Crystal; Space group; System; Theory; Remark; Result
HfNiTi; Pnma; -; vdW-DF-cx; -; D(E) averaged from about 0.4 eV below to about 0.4 eV above EF 0.976 states/eV per atom
BSe2Ta2; -; substitutional sulfur impurity at the selenium site (S_Se) in a sheet, 1 in 14; r2SCAN+D3(BJ)-ATM; -; D(E) averaged from about 0.4 eV below to about 0.4 eV above EF 0.304 states/eV per atom
RbPt2Se3; R-3m; -; PBEsol; -; CBM effective mass 0.35 m_e
Ba2CaF6; Immm; (010) surface, 11.9 Å film; HISS; -; calculated minimum direct energy gap 5.845 eV
Cr2NbSe6; -; neutral selenium vacancy (V_Se) (next to 2 Cr and 1 Nb) in a sheet, 27-atom cell; HSE06; doubtful; net μ_spin per cell 17 Bohr magnetons
WNi2; Immm; -; r2SCAN; -; "lattice parameter along the a axis 2.633 Å; cell length b 3.606 Å; unit-cell parameter c 7.652 Å"
Al5As3Ga3P5; Cm; substitutional silicon impurity at the gallium site (Si_Ga) (site 3 of 3), 1 in 6; HSE06; -; substitutional energy 1.72 eV
tricobalt boride (Co3B); Pnma; (100) surface, 12.7 Å film; PBEsol; -; "D(E) averaged from about 0.2 eV below to about 0.2 eV above EF 1.012 states/eV per atom; spin polarisation near the Fermi level -58.18 %; largest atomic spin magnetic moment 1.597 Bohr magnetons"